Computed values

compound & symmetry & functional & result & experiment \\
\hline
EuFrSb & P4/nmm & r2SCAN+rVV10 shifted to the HSE06 gap & ordinary index no at 589 nm (E ⊥ c) 2.37; refractive index nc at 589 nm 2.50 & - \\
UYbTe₄ & Imm2 & r2SCAN+rVV10 & plasma frequency 1.79 eV; √⟨v_F²⟩ 1.76 ×10⁵ m/s; ρ·λ 54.1 ×10⁻¹⁶ Ω m²; ωp,min 0.31 eV; maximum plasma energy ħω_p 3.04 eV; ρλ product along the best axis 22.9 ×10⁻¹⁶ Ω m² & - \\
ScGdCs₂S₄ & P3̄m1 & r2SCAN+rVV10 & splitting between the top valence band and the next same-spin band 0.00 eV & - \\
VO₂ (vanadium dioxide) & P1̄ & r2SCAN+U shifted to the HSE06 gap & refractive index n (λ → ∞) 2.45; high-frequency relative permittivity 6.01; n(589 nm) 2.75; birefringence in the long-wavelength limit 0.392; birefringence Δn at 589 nm 0.600; E_onset (direct absorption, α = 1/μm) 2.35 eV & VO2 (P21/c): refractive index 2.76 (at 3400 nm), electronic permittivity 9.7 \\
GaIn₂Se₄ & I4̄2m & r2SCAN+rVV10 & mean atomic volume 28.5 A^3/atom & - \\
IrKRb₂Cl₆ & P3̄m1 & r2SCAN+rVV10 shifted to the HSE06 gap & E_onset (direct absorption, α = 1/μm) 3.93 eV; calculated onset energy in excess of the band gap Eg 0.31 eV; E_onset (direct absorption, α = 10/μm) 5.59 eV; α_dir(589 nm) 0.00 per μm; ideal solar cell efficiency η (thickness L = 0.5 μm, direct absorption) 0.2 % & - \\
Rh₃ZrHf₂ & P3̄m1 & r2SCAN meta-GGA & mean net atomic charge of Hf from Bader analysis 1.62 e; mean net atomic charge of Zr from Bader analysis 1.55 e; mean net atomic charge of Rh from Bader analysis -1.59 e & - \\
CaGeIrO₆ & P3̄1c & r2SCAN meta-GGA & Weiss temperature θW -354 K & - \\
AlZn₂AgO₄ & I4̄2m & r2SCAN meta-GGA & Ag 4d PDOS per atom integrated over occupied states 9.9; barycentre of the filled part of the Ag 4d band referenced to the valence band edge Ev -1.89 eV; Zn 3d PDOS per atom integrated over occupied states 9.9; barycentre of the filled part of the Zn 3d band referenced to the valence band edge Ev -5.27 eV; Al 3p PDOS per atom integrated over occupied states 0.8; barycentre of the filled part of the Al 3p band referenced to the valence band edge Ev -4.66 eV & - \\
PbK₂S₂ & P2₁/c & r2SCAN+rVV10 shifted to the HSE06 gap & calculated onset energy in excess of the band gap Eg 0.50 eV; E_onset (direct absorption, α = 10/μm) 3.00 eV; α_dir(589 nm) 0.047 per μm; ideal solar cell efficiency η (thickness L = 0.5 μm, direct absorption) 11.0 % & - \\
Zn₂ScGe₂ & Cmcm & r2SCAN meta-GGA & Ge 4p PDOS per atom integrated over occupied states 3.0; occupied Ge 4p band center relative to the Fermi level -3.19 eV & - \\
InZnNiZr & F4̄3m & r2SCAN meta-GGA & absorption cross section per unit volume of a small sphere in water from 400 to 700 nm 11 μm²/μm³; absorption cross section per unit volume of a small sphere in water from 700 to 1350 nm 5.0 μm²/μm³ & - \\